Simulation summary

crystal & system & theory & remark & result \\
\hline
amorphous InGaZnO$_4$ quenched at 3 K/ps & Zn atom (neighbours O at 1.99, 2.01 and 2.01 Å; H at 1.65 Å; nearest metal Zn at 2.80 Å; 1.65 Å from the defect) at interstitial H (charge -1; as H on metal; nearest metals Zn at 1.7 Å, In at 2.0 Å, Ga at 2.4 Å, Zn at 3.0 Å and Ga at 3.1 Å) & r2SCAN meta-GGA & such values missed their lab check; a learned potential made the glass; usually not the lowest form at this charge & ⁶⁷Zn NMR quadrupolar coupling parameter C_Q 8.5 MHz; asymmetry parameter η of the electric field gradient tensor 0.54 \\
hydroxylated α-cristobalite SiO$_2$(101) (4.9 single silanols/nm²) after adsorption of 1.2 HCl/nm² & cell area 1.63 nm² & r2SCAN+rVV10 & - & broken back-bond count per simulation cell 0.0 \\